Crystal & System & Theory & Remark & Adsorption energy before reaction (negative if bound) [eV] & Reaction energy (from the separated reactants to the separated products) [eV] & Reaction energy (from the separated reactants to the adsorbed products, before desorption) [eV] & Desorption energy of the gaseous product [eV] \\
\hline
a-SiO2 with an areal fluorine density of 4.1×10¹⁴ cm⁻² & ligand transfer F* + B(CH3)3 → CH3* + BF(CH3)2, which hands CH3 to a top Si atom (originally bonded to 3 O and 1 F), in-plane supercell area: 1.45 nm2 & ωB97M-V//r2SCAN+rVV10 with a CCSD(T) cluster correction & not checked against measurements; one patch of a glass that a learned potential made; the surface is metastable, as it has a lower form & -0.49 & -0.14 & -0.62 & 0.48 \\